formula, space group, case, functional, calculated E_g [eV]
CdSrRb₂Sb₂, P4̄m2, -, DD-PBE0, 1.2
Mg₃BeS₂Se₂, R3m, -1.5% isotropic strain within the (101̄0) plane, M05, 4.9
TlCu₇, Fm3̄m, -, LDA, 0.0
Lu2Al3P3S3, Pmm2, -, HSE06, 2.5